{"compound": "amorphous InGaZnO4 (a-InGaZnO4)", "system": "O atom (bonded to 1 In and 2 Zn; 3.58 Å from the defect) at an O vacancy (charge 0; the missing O was bonded to 2 Ga and 2 Zn; nearest metals Ga at 1.4 Å, Zn at 1.6 Å, Zn at 2.3 Å, Ga at 2.4 Å and Zn at 3.5 Å)", "method": "r2SCAN", "remark": "such values missed their lab check; a learned potential made the glass", "quadrupole coupling C_Q of ¹⁷O [MHz]": 4.66, "field-gradient asymmetry η": 0.28}